Calculated properties

Calculations on the recoil ejection of GeCl from the surface of (111)-oriented Ge slab with each top Ge atom singly terminated by Cl (kick along the outward normal to the group GeCl as a whole, which has 3 Ge-Ge bonds to the surface and whose Ge lies 2.16 Å below the highest atom, 1.25 nm² cell at 0 K, one trajectory after a recoil of 5.81 eV) with r2SCAN molecular dynamics yield a GeCl height at 16.56 fs relative to its initial position of 0.52 angstrom, a GeCl height at 34.95 fs relative to its initial position of 1.04 angstrom, a GeCl height at 56.76 fs relative to its initial position of 1.53 angstrom, a GeCl height at 82.99 fs relative to its initial position of 2.03 angstrom, a GeCl height at 114.25 fs relative to its initial position of 2.57 angstrom and a GeCl height at 145.51 fs relative to its initial position of 3.06 angstrom.